Rh thermal ALD on Rh(111) with Rh(C₂H₄)₂(acac) as precursor, HI as first co-reactant and H₂ as second co-reactant, doses: 10 Pa for 2 s then 100 Pa for 10 s then 100 Pa for 10 s, with 5 s purges, acac: acetylacetonate by a mean-field microkinetic model on optB88-vdW//rev-vdW-DF2 (worse than guessing on published processes) (remark: this model missed its lab check; the model has no sink for the precursor's carbon, so any that stays limits growth; no growth of Rh, with solid C favoured; that may be false, as this functional puts deposition too far uphill; not yet steady) -> net number of Rh atoms deposited per unit area per cycle at 100 °C 0.073 atoms/nm²